Simulation summary

| compound | space group | case | theory | remark | result |
|---|---|---|---|---|---|
| AlB2N2P | I-4m2, tetragonal | under 5 GPa | DFT (PBEsol) | - | lowest optical phonon at the zone centre (negative if imaginary) 275.1 cm⁻¹; mean lattice thermal conductivity at 300 K 92.48 W/(m K); lattice thermal conductivity across the c axis at 300 K 104.1 W/(m K); mean lattice thermal conductivity at 300 K with a single isotope of each element 95.50 W/(m K) |
| Y2In2Se | R-3m, rhombohedral | - | r2SCAN meta-GGA | - | resistivity at 300 K 36.6 μΩ cm |
| Ge3O4 | P21/c | +0.75% uniaxial strain along [001] | rVV10 | - | lowest optical phonon at the zone centre (negative if imaginary) 95.84 cm⁻¹ |
| MgBi2O6 | P-31m, trigonal | - | PET-OMAD-S (machine-learned potential) | without LO-TO splitting | highest zone-center phonon 547 cm-1 |